Simulation summary

Crystal; Space group; Functional; Result
cubic F6 Fr2 In1 Rb1; Fm-3m; DFT (r2SCAN); "mean Bader basin volume (Fr) 40.5 Å³; mean Bader basin volume (Rb) 23.8 Å³; mean Bader basin volume (In) 11.0 Å³; mean Bader basin volume (F) 16.8 Å³"
tetragonal Ce1 Cu2 F8 Rb1; I422; r2SCAN+U; "mean Bader basin volume (Rb) 23.5 Å³; mean Bader basin volume (Ce) 16.4 Å³; mean Bader basin volume (Cu) 11.8 Å³; mean Bader basin volume (F) 14.7 Å³"
orthorhombic Cu1 La4 Rh3; Pmm2; DFT (r2SCAN); "mean Bader basin volume (La) 23.0 Å³; mean Bader basin volume (Rh) 26.0 Å³; mean Bader basin volume (Cu) 21.7 Å³"
Rb2VO(P2O7); Pnma; r2SCAN+U; "mean Bader basin volume (Rb) 27.7 Å³; mean Bader basin volume (V) 8.2 Å³; mean Bader basin volume (P) 2.9 Å³; mean Bader basin volume (O) 17.7 Å³"